Computed values

gallium aluminum arsenide (Ga$_4$Al$_3$As$_7$) (space group #8), ordered, space group Cm, 52% unlike pairs by GFN1-xTB (tight binding) -> cell volume per atom 23 Å^3/atom
barium iron tantalum oxide (Ba$_2$FeTaO$_6$) (space group #123), at a pressure of 12 GPa by PBEsol -> magnetic moment per atom 0.3 μB/atom
indium scandium oxide (In$_3$ScO$_6$) (space group #146), sheared by +4.5% between the [1$\bar{1}$00] and [11$\bar{2}$0] axes by PBE -> average nearest-neighbor distance 2.111 Å, shortest O–neighbor distance in the first coordination shell 2.068 Å, longest center-to-vertex distance in the O coordination polyhedron 2.319 Å
L12 PdCu3 (space group Pm-3m), +2% biaxial strain in the (111) plane, other dimensions held by PET-OMAD-S (machine-learned potential) -> strain energy per atom 11.20 meV per atom, average in-plane stress (tensile positive) 6.805 GPa